Computed values

We ran HSE06 on Rb2FCl (space group R-3m) (lattice fixed to that of Cs2FCl) and found that its mean distance to the closest neighbouring atom is 3.205 angstrom and its Rb-site bond length averaged over the 6 nearest neighbours is 3.273 angstrom. When CsBrF2 (space group R-3m) (under biaxial strain of +0.75% in the (0001) plane) is calculated with vdW-DF-C09, the strain-induced change in total energy is 0.282 meV per atom and the mean in-plane normal stress in the tension-positive convention is 0.264 GPa. When MnNa2GeS4 (space group I-4) is calculated with PBEsol, the V/N is 22.8 A^3/atom. When LiBa2CuSb2 (space group P-6m2) is calculated with MVS, the calculated minimum direct band gap is 1.043 eV. We ran HISS+SOC on CdKSbCl6 (space group P312) (under biaxial strain of -2% in the (0001) plane) and found that its V/N is 31.0 A^3/atom. We ran r2SCAN+D3(BJ)-ATM on AgLi5H4At2 (space group C222) and found that its lowest zone-center optical phonon frequency (negative if imaginary) is -163.8 cm⁻¹, its orientationally averaged electronic relative permittivity ε_r,∞ is 5.063 and its long-wavelength refractive index n_∞ averaged over polarisation directions is 2.250. We ran TM on BaSr2ZnSi2O8 (space group P-3m1) (-0.75% biaxial strain in the (11-20) plane) and found that its strain-induced change in total energy is 1.288 meV per atom and its mean in-plane normal stress in the tension-positive convention is -1.835 GPa. We ran HSE06 on GaNiPdTi (space group F-43m) and found that its formation energy per atom is -0.65 eV atom⁻¹. When Sr5BaS2Se4 (space group C2/m) is calculated with PET-OMAD-S (machine-learned potential), the speed of sound (shear waves, polycrystal) is 2.467 km s⁻¹ and the Debye temperature from elastic constants is 263.6 K. When CdAg2SiSe4 (space group I-42m) is calculated with SevenNet-l3i5+D3(BJ) (machine-learned potential), the elastic modulus C44 is 10.52 GPa, the ν (Hill average) is 0.420, the longitudinal acoustic velocity (polycrystalline average) is 3.475 km s⁻¹, the speed of sound (shear waves, polycrystal) is 1.288 km s⁻¹ and the Debye temperature from elastic constants is 148.2 K. We ran HSE06 on V2Mo2SSe7 (space group P3m1) (remark: doubtful: it includes the strain energy of another functional's geometry) and found that its formation energy per atom is -0.83 eV atom⁻¹. When Pd2Mg3Ca2 (space group C2/m) (under biaxial strain of +1% in the (001) plane) is calculated with PBEsol (remark: without LO-TO splitting), the ω_max(Γ) is 277 cm⁻¹. When Rb2HgGeSe4 (space group I-42m) is calculated with PET-OMAD-S (machine-learned potential), the V/N is 28.8 A^3/atom. When Zr5Te (space group Cmmm) (at 8 GPa) is calculated with MACE-MPA-0 (machine-learned potential), the V/N is 20.8 A^3/atom. We ran HSE06+BSE on Hf3TiO8 (space group P-43m) and found that its binding energy E_b of the lowest-energy direct exciton is 0.766 eV, its optical gap (lowest bright exciton) is 4.548 eV and its index of refraction at 589 nm (excitons included) is 2.323. We ran r²SCAN on Ti2Si (space group Immm) and found that its density ρ is 4.487 g/cm³, its mean distance to the closest neighbouring atom is 2.697 angstrom, its lattice parameter along the a axis is 3.145 angstrom, its lattice constant b is 3.422 angstrom, its lattice parameter c is 8.515 angstrom and its Si-site bond length averaged over the 12 nearest neighbours is 2.804 angstrom. We ran r²SCAN on Ag2Tl (space group Cm) and found that its lowest zone-center optical phonon frequency (negative if imaginary) is 18.73 cm⁻¹. When PdBaTe2O6 (space group C2/c) is calculated with MACE-MPA-0 (machine-learned potential) (remark: without LO-TO splitting), the ω_max(Γ) is 747 cm⁻¹. When LiSnAs (space group R-3m) is calculated with PET-OMAD-S (machine-learned potential), the shear modulus (VRH average) is 24.39 GPa, the E_Hill is 60.70 GPa, the elastic modulus C11 is 76.72 GPa, the elastic modulus C12 is 30.69 GPa, the elastic modulus C13 is 24.40 GPa and the elastic modulus C33 is 52.30 GPa. When Ti3Ir (space group Immm) is calculated with LDA, the electronic density of states near the Fermi level (within about 0.2 eV) is 1.094 states/eV per atom and the Fermi-surface average of v_F is 2.685 10⁵ m/s. When Al5N3O3 (space group Pmm2) is calculated with PBEsol, the calculated E_g is 3.33 eV. We ran SevenNet-0 (machine-learned potential) on SrCuAsF (space group P4/nmm) (+3.38% shear strain between [100] and [001]) (remark: without LO-TO splitting) and found that its ω_max(Γ) is 280 cm⁻¹. When ordered GaP0.4As0.4Sb0.2 (space group R3m) is calculated with r²SCAN, the lowest zone-center optical phonon frequency (negative if imaginary) is 40.81 cm⁻¹. When ordered In0.25Ga0.5Al0.25Sb (space group P-42m) (under biaxial strain of -1% in the (001) plane) is calculated with HSE06, the calculated minimum direct band gap is 0.835 eV, the strain-induced change in total energy is 1.627 meV per atom and the mean in-plane normal stress in the tension-positive convention is -0.865 GPa. We ran r²SCAN on MoRb2Cl4Br2 (space group I4/mmm) (lattice fixed to that of Cs2MoCl4Br2) (remark: without LO-TO splitting) and found that its ω_max(Γ) is 318 cm⁻¹. We ran HISS on ordered Zn0.5Cd0.5SnPAs (space group C2) and found that its calculated E_g is 1.34 eV. We ran HISS on As2O3 (space group P31c) (at 2.5 GPa) and found that its calculated E_g is 4.46 eV. As measured, As2O3 (phase not stated) at ambient pressure has a band gap of 4.0 eV. We ran r²SCAN on GaHf2N (space group R3m) (10 GPa) and found that its calculated E_g is 0.00 eV. We ran r²SCAN on Na2PdH6 (space group Fm-3m) (+2% uniaxial strain along [001]) and found that its strain-induced change in total energy is 0.504 meV per atom and its uniaxial stress σ (positive in tension) is 0.759 GPa. We ran LDA on gray As (space group R-3m) (-2% uniaxial strain along [11-20]) and found that its calculated E_g is 0.00 eV. Measurements on unstrained As (amorphous) find a band gap of 1.18 eV (300 K). We ran evGW0@PBEsol on Ge3Se4O2 (space group P1) (+2.4% (010) biaxial strain, out-of-plane dimension fixed) and found that its calculated E_g is 2.41 eV. We ran vdW-DF-C09 on ordered In0.75Ga0.25P0.5Sb0.5 (space group Pmm2) and found that its formation energy per atom is -0.08 eV atom⁻¹.